Computed values

Q: What does HSE06 give for CuPN2 (I-42d)?
A: The calculated E_gap is 3.29 eV.